Simulation summary

Q: What does r²SCAN on HSE06 geometries give for the Sb-S pair (Sb_Si–S_Si) in diamond cubic Si (space group Fd-3m, cubic) (charge 0, spin 1/2, about C3v symmetry, nucleus: Si with 1 S at 2.31 Å and 3 Si at 2.33 to 2.35 Å, with the most spin, mean of 3 alike) (remark: the cell is far too small for this state)?
A: The ∫(ρ↑ − ρ↓) dV over the atom's Voronoi cell is 0.091 electrons.

Q: What does DD-PBE0 on HSE06 geometries give for the La-Al pair (La_Hf–Al_Zr) in ordered Hf0.5Zr0.5O2 (space group Pc, monoclinic) (polar orthorhombic phase, Hf and Zr in alternate (001) planes, charge -1, spin 1/2, about C1 symmetry, nucleus: Hf with 7 O at 2.05 to 2.20 Å, 3.27 Å from the atom with the most spin) (remark: this charge is never the stable one)?
A: The ∫(ρ↑ − ρ↓) dV over the atom's Voronoi cell is -0.004 electrons.

Q: What does DD-PBE0 on HSE06 geometries give for a vanadium-for-Ti substitution in rutile TiO2 (charge 0, spin 1/2, about C2v symmetry, nucleus: V with 6 O at 1.73 to 2.16 Å, part of the defect and with the most spin) (remark: its structure isn't quite that of the measured centre)?
A: The ∫(ρ↑ − ρ↓) dV over the atom's Voronoi cell is 0.954 electrons.

Q: What does DD-PBE0 on HSE06 geometries give for the Sc-F pair (Sc_Si–F_C) in 4H-SiC (4H polytype, charge +1, spin 1/2, on the hexagonal site of C and the quasi-cubic site of Si, about Cs symmetry, nucleus: Si with 3 C at 1.85 to 1.86 Å, with the most spin)?
A: The ∫(ρ↑ − ρ↓) dV over the atom's Voronoi cell is 0.419 electrons.